{"compound": "5-layer stack of WS2 in AbA BcB CaC AcA CbC stacking", "system": "site letters run upward through the stack, cations lowercase and anions uppercase", "method": "rev-vdW-DF2 with spin-orbit coupling", "remark": "not checked against measurements", "absolute Γ-point VBM position (referenced to the vacuum above) [eV]": -5.429, "contribution of layer 1 from the bottom to the valence band maximum [%]": 2, "contribution of layer 2 from the bottom to the valence band maximum [%]": 15, "contribution of layer 3 from the bottom to the valence band maximum [%]": 36, "contribution of layer 4 from the bottom to the valence band maximum [%]": 36, "contribution of layer 5 from the bottom to the valence band maximum [%]": 11}
{"compound": "monoclinic hafnium dioxide", "system": "nearest-neighbor H_i–F_O pair, charge +1, spin 1/2, on the O site with 3 Hf at a mean 2.08 Å, about C1 symmetry, nucleus: Hf with 7 O at 2.10 to 2.23 Å and 1 H at 2.34 Å, with the most spin", "method": "DD-PBE0 on HSE06 geometries", "remark": "this charge is never the stable one", "Voronoi atomic spin population ρ [electrons]": 0.295}
{"compound": "gas-phase reaction tmeda → 2 CH3N(CH2)CH3", "system": "tmeda: tetramethylethylenediamine", "method": "rev-vdW-DF2//PBE0-D3(BJ)", "remark": "not checked against measurements", "reaction enthalpy at 298 K [kJ/mol]": 271.1}
{"compound": "the gas-phase dissociation SiH(NEt2)2⁻ → SiH(NEt2) + NEt2⁻", "method": "ωB97M-V//ωB97X-D3(BJ)", "remark": "not checked against measurements", "0 K dissociation energy [eV]": 2.57}
{"compound": "an isolated pair of neutral Be and Te atoms", "system": "lowest electronic state found, the interaction energy over the bare nuclei's repulsion", "method": "scalar-relativistic r²SCAN", "remark": "not checked against measurements", "Coulomb screening function at an internuclear distance of 1.5 Å": 0.00183, "Coulomb screening function at an internuclear distance of 1.6 Å": 0.000600, "Coulomb screening function at an internuclear distance of 1.8 Å": -0.000957, "Coulomb screening function at an internuclear distance of 2 Å": -0.00162}
{"compound": "elementary step CH2CH* + * → CH2C* + H* on Mo(110)", "method": "harmonic transition-state theory on optB88-vdW//rev-vdW-DF2", "remark": "the same calculation in rev-vdW-DF2 missed its lab check on barriers", "log10 k_f(200 °C) in s⁻¹": 7.1, "log10 k_f(300 °C) in s⁻¹": 8.3, "log10 k_f(400 °C) in s⁻¹": 9.1, "log10 of the reverse rate coefficient in s⁻¹ per surface site at 300 °C, for unit coverages of the reacting species": 5.5}
{"compound": "Ce-doped polar orthorhombic Hf0.5Zr0.5O2 (Pca2₁) with Ce on 9.38% of cation sites", "system": "all stresses relaxed to zero, one SQS model Zr15Hf14Ce3O64, homogeneous (not domain-wall) switching with polar and spacer layers swapped", "method": "r²SCAN+rVV10", "remark": "not checked against measurements", "total energy change on polarization reversal with the dopant configuration frozen [meV per formula unit]": 0.0, "P_s = ΔP/2 along the c axis [μC cm⁻²]": 49.7}
{"compound": "H/NiSi(010) (coverage 7.1 atoms nm⁻², clean starting surface, Pnma cell with b shortest)", "system": "reaction H(g) → H(surface), cell area 1.13 nm²", "method": "rev-vdW-DF2//r²SCAN+rVV10", "remark": "not checked against measurements; a rebuilt layer, which a real surface needn't reach; the starting surface has a lower form", "mean reaction energy between zero coverage and this coverage [eV]": -2.84}
{"compound": "sinoite (disilicon dinitride oxide)", "system": "nearest-neighbor V_Si–O_N pair, charge 0, spin 1/2, about C1 symmetry, nucleus: N with 1 N at 1.39 Å and 2 Si at 1.79 to 1.89 Å, 1.39 Å from the atom with the most spin", "method": "HSE06 hybrid DFT", "¹⁴N Fermi contact hyperfine constant [MHz]": 14.4, "¹⁴N anisotropic hyperfine constant b (A∥ = a + 2b) [MHz]": 17.9, "quadrupolar coupling constant C_Q for nitrogen-14 [MHz]": 4.36, "η": 0.77, "Voronoi atomic spin population ρ [electrons]": 0.335, "s-projected spin magnetization within the atom's PAW sphere [electrons]": 0.009}
{"compound": "gas-phase dissociative electron attachment e⁻ + dmae → (CH3)2NCH2CH2⁻ + O", "system": "parent molecule: 2-dimethylaminoethoxyl radical", "method": "B2GP-PLYP-D3(BJ)//ωB97X-D3(BJ)", "remark": "not checked against measurements", "thermodynamic energy threshold E_thr at 0 K [eV]": 3.68}
{"compound": "the gas-phase dissociative electron attachment e⁻ + GaH(NEtMe) → GaH + NEtMe⁻", "method": "r²SCAN-D4//ωB97X-D3(BJ)", "remark": "not checked against measurements", "thermodynamic energy threshold E_thr at 0 K [eV]": 1.18}
{"compound": "gold", "space_group": "Fm-3m", "system": "free-standing (111) nanofilm (thickness 0.24 nm), 1 monolayer", "method": "r2SCAN meta-GGA", "remark": "this method missed its lab check on elements' work functions", "work function Φ [eV]": 5.71}
{"compound": "CH3 adsorbate on the Al termination of θ-CuAl2(001) with an existing chlorine adlayer of 9.6 atoms nm⁻²", "system": "A = 1.46 nm²", "method": "rev-vdW-DF2", "remark": "the surface itself rearranges; an adsorbed state may be short-lived; the layer has a lower arrangement that the search missed; may include a further rebuilding of the surface", "net charge of the adsorbed species by Bader analysis [e]": -0.65, "Δφ on adsorption [eV]": -0.06, "highest harmonic wavenumber of the adsorbate [1/cm]": 3060}
{"compound": "missing O atom near the interface of amorphous SiO2 with amorphous InGaZnO4, atomistic model 2", "system": "3.4 Å deep in a-InGaZnO4, measured from interface 2", "method": "HSE06 hybrid DFT", "remark": "one site in one model; shallow levels aren't counted; includes a wider rearrangement of the stack; a lower structure may be missing", "stable charge state at the VBM of amorphous InGaZnO4 [e]": 2, "thermodynamically stable charge state for E_F at the a-InGaZnO4 CBM [e]": 0.00}
{"compound": "amorphous In-Ga-Zn oxide (In:Ga:Zn = 10:1:1)", "system": "O atom (bonded to 4 In; 1.88 Å from the defect) at an O vacancy holding one H (charge -1; as H on metal; the missing O was bonded to 4 In; nearest metals In at 1.7 Å, In at 1.9 Å, In at 2.2 Å, In at 3.1 Å and In at 3.7 Å)", "method": "r2SCAN meta-GGA", "remark": "such values missed their lab check; a learned potential made the glass; it may ionize in a larger cell; metals trap two of the electrons, and in HSE06 such forms are almost never as stable as charge +1", "¹⁷O quadrupolar coupling constant C_Q [MHz]": 2.48, "quadrupole asymmetry parameter η": 0.53}
{"compound": "silicon", "system": "Cr_i, spin magnetic moments of 5 and 4 μB in charge states +1 and 0, respectively", "method": "r²SCAN + one-dimensional multiphonon theory with HSE06 coupling", "remark": "from an extrapolated curve; near or past the s-wave limit, so it only shows fast capture; such values missed their lab check badly, and real capture can be far faster", "direct multiphonon electron capture cross-section at 300 K, charge state +1 [cm²]": 2.9e-13}
{"compound": "the reaction cyclo[CH(SiI2)CHCHCHCH]* → (Cp)* + SiI2* on Si-terminated PtSi(011) (axes b < a < c)", "method": "optB88-vdW//rev-vdW-DF2", "remark": "not checked against measurements", "reaction energy E_rxn, non-interacting separate adsorbates [eV]": 0.58}
{"compound": "the gas-phase dissociative electron attachment e⁻ + GeH3(vinyl) → GeH2(vinyl) + H⁻", "method": "B2GP-PLYP-D3(BJ)//ωB97X-D3(BJ)", "remark": "not checked against measurements", "thermodynamic energy threshold E_thr at 0 K [eV]": 2.95}
{"compound": "Hf0.5Zr0.5O2(001) thin-film capacitor (monoclinic P21/c phase, W(110) electrodes, short-circuited)", "system": "8 cation planes thick, ordered alloy, clamped to the polar phase's lattice, twofold axis a along the polar phase's long axis, bcc W strained to fit the film, abrupt single-domain model", "method": "TASK on r²SCAN+rVV10 geometries", "remark": "not checked against measurements", "out-of-plane E-field magnitude inside the film [MV/cm]": 0.0}
{"compound": "silicon nitride", "space_group": "P6_3/m", "system": "β-Si3N4 prototype, sheared along [0001] on (01-10), all other stresses zero", "method": "RPBE", "remark": "not checked against measurements", "critical engineering shear strain at the stress peak [%]": 23.5}
{"compound": "ordered Hf0.5Zr0.5O2", "space_group": "Pc", "system": "nearest-neighbor H_i–Ga_Hf pair, polar o-phase, (001) planes stacked Hf/Zr/Hf/Zr, q = 0", "method": "r2SCAN meta-GGA", "Q_O (Bader, single atom at r = 5.1 Å from the defect centre) [e]": -1.33}
{"compound": "gas-phase reaction Cu(allyl) → Cu + allyl", "method": "a collision-limit estimate on r²SCAN-D4//PBE0-D3(BJ)", "remark": "not checked against measurements", "upper-limit estimate of log10(k_∞ / s⁻¹) at T = 200 °C": -4.0, "upper-limit estimate of log10(k_∞ / s⁻¹) at T = 300 °C": -0.5, "upper-limit estimate of log10(k_∞ / s⁻¹) at T = 400 °C": 1.9}
{"compound": "excess boron atom in a-MoN", "system": "in one cell, at the most stable site, with nearby atoms N 1.45, N 1.46, N 1.47, Mo 2.47, Mo 2.47, Mo 2.48 Å away, without zero-point energy", "method": "r2SCAN meta-GGA", "remark": "not checked against measurements; a learned potential made the glass", "solution energy at the most stable site (per atom, from α-rhombohedral B) [eV]": -0.15}
{"compound": "unsupported w-GaN(0001) film (P6_3mc, 2 cation layers)", "system": "2×2 cell, adsorbates: OH⁻ (positive face) and H⁺ (negative face), coverage 3 per 35 Å² on each face", "method": "r²SCAN+rVV10", "remark": "not checked against measurements", "mean Bader charge of the cations in cation layer 1 from the face the polarization points toward [e]": 1.69, "mean Bader charge of the cations in cation layer 2 from the face the polarization points toward [e]": 1.63}